DFT results

1. titanium monocarbide (TiC) (Fm-3m), silver on the carbon site (AgC): PBEsol on r2SCAN geometries (remark: not checked against measurements) solution energy of Ag relative to bulk Ag and diamond 5.09 eV
2. phosphosilicate glass (PSG) with P:Si = 1:8 (Si32P4O74 model), one H2 molecule, lowest-energy site in one cell, centered 2.94 Å from the nearest atom of the pristine glass, shortest contact H–O 2.60 Å: PBE0-D3(BJ) on r2SCAN+rVV10 geometries (remark: not checked against measurements; the glass is a bond-switching model) insertion energy (from the gas phase, negative when bound) -0.15 eV